DFT results

Task: estimate the DFT-r2SCAN result for Zr2GaGe3 [Amm2].
Answer: mean Bader effective charge QB of Zr 1.43 e, mean Bader effective charge QB of Ga -0.25 e and mean Bader effective charge QB of Ge -0.87 e

Q: What does DFT-r2SCAN give for La2MgCo [No. 123]?
A: The imaginary part of the dielectric constant due to interband transitions at 0.5 eV is 41, the imaginary part of the dielectric constant due to interband transitions at 0.75 eV is 32, the imaginary part of the dielectric constant due to interband transitions at 1 eV is 29, the imaginary part of the dielectric constant due to interband transitions at 1.25 eV is 22, the imaginary part of the dielectric constant due to interband transitions at 1.5 eV is 20 and the imaginary part of the dielectric constant due to interband transitions at 2 eV is 20.

Q: What does r2SCAN+rVV10 give for KCuSe [No. 63]?
A: The electron effective mass along c is 0.15 mₑ, the electron effective mass along b is 1.5 mₑ and the electron effective mass along a is 1.6 mₑ.

Q: What does r2SCAN + SOC give for Ra2LaNbO6 [C2/m]?
A: The SOC-induced valence-band spin splitting is 0.00 meV, the coefficient α of the SOC-induced valence-band spin splitting is 0.00 eV Å, the spin-orbit-induced spin splitting in the conduction band is 0.00 meV and the k-linear conduction-band spin-splitting coefficient is 0.00 eV Å.